Within PBEsol on HSE06 geometries, the (C_i + Ge_C) complex in C [Fd-3m] (charge +1, spin 1/2, about C1 symmetry, nucleus: C with 3 C at 1.30 to 1.44 Å, part of the defect and with the most spin) is found to have a ¹³C isotropic hyperfine parameter a_iso of 53.4 MHz, an axial component b of the carbon-13 hyperfine tensor (A∥ = a + 2b) of 40.6 MHz and a spin-up minus spin-down electron count in the atom's Voronoi cell of 0.342 electrons.